When the reaction O-[C3H9Si]* + AlMe2(OiPr) → O-AlMe(OiPr)* + [C3H9Si]Me (AlMe2(OiPr) = isopropoxodimethylaluminium) at a full inhibitor layer of (dimethylamino)trimethylsilane (bound by SiMe3(NMe2) + H* → SiC3H9* + C2H7N; 2.8 per nm²) on amorphous SiO₂ film surface with an areal OH density of 4.1/nm² (supercell area of 1.45 nm²) is calculated with optB88-vdW//r2SCAN+rVV10 (remark: not checked against measurements; one patch of a glass that a learned potential made; the slab has a lower form), the apparent activation energy relative to the separated reactants is 0.77 eV, the activation barrier relative to the adsorbed state is 1.59 eV, the final-state energy with products adsorbed, relative to reactants at infinite separation is -1.19 eV and the reaction energy including product desorption, relative to the separated reactants is -0.51 eV.